Computed values

Task: estimate the PBEsol+SOC result for GdAlO₃ perovskite (remark: doubtful).
Answer: maximum site-projected spin moment 6.743 μ_B and largest orbital moment magnitude on any atom 0.015 μ_B
Measurements on it find an ordered moment of 6.1 μB (for Gd, below 0.83 of the Néel temperature, neutron diffraction).